Simulation summary

(Al, P) co-doped monoclinic Hf0.5Zr0.5O2 (P21/c) with 3.12% Al and 3.12% P on the cation sites (0 GPa, Hf15Zr15AlPO64 quasirandom supercell, single configuration) was studied in r²SCAN+rVV10, where its effective coordination of P atoms equals 4.0, its average first-shell bond length of P equals 1.557 Å, its effective coordination of O atoms equals 3.2 and its average first-shell bond length of O equals 2.082 Å.